First-principles data

Fe2Al7Si2 in P2_1/c (double counting: fixed, bands: pbesol, kelvin: 600) was studied in PBEsol+DMFT at 600 K with a fixed double counting, paramagnetic, where its DMFT gap in the paramagnetic phase equals 0.0 eV, its DMFT mass enhancement equals 1.13, its linear specific-heat coefficient γ (DMFT, per f.u.) equals 7.8 mJ/(mol K²), its DMFT persistent local moment equals 0.09 μB and its highest DMFT-calculated instantaneous local moment along the quantization axis equals 1.60 μB.
ZrTiVCrGe2 in P2_1/m (double counting: fixed, bands: pbesol, kelvin: 600) was studied in PBEsol+DMFT at 600 K with a fixed double counting, paramagnetic, where its DMFT gap in the paramagnetic phase equals 0.0 eV, its DMFT mass enhancement equals 1.46, its linear specific-heat coefficient γ (DMFT, per f.u.) equals 9.4 mJ/(mol K²), its DMFT persistent local moment equals 0.97 μB and its instantaneous local moment from dynamical mean-field theory equals 2.35 μB.
Mn2AlC in R-3m (double counting: fixed, bands: r2scan, kelvin: 600) was studied in r2SCAN+DMFT at 600 K with a fixed double counting, paramagnetic, where its DMFT gap in the paramagnetic phase equals 0.0 eV, its largest screened local moment along one axis from paramagnetic DMFT equals 0.80 μB and its highest DMFT-calculated instantaneous local moment along the quantization axis equals 2.11 μB.
Ca2Mg7Tc(CN2)10 in P-3m1 (double counting: fixed, bands: pbesol, kelvin: 600) was studied in PBEsol+DMFT at 600 K with a fixed double counting, paramagnetic, where its DMFT gap in the paramagnetic phase equals 0.0 eV, its DMFT mass enhancement equals 2.00, its linear specific-heat coefficient γ (DMFT, per f.u.) equals 25.6 mJ/(mol K²), its largest screened local moment along one axis from paramagnetic DMFT equals 0.66 μB and its highest DMFT-calculated instantaneous local moment along the quantization axis equals 1.46 μB.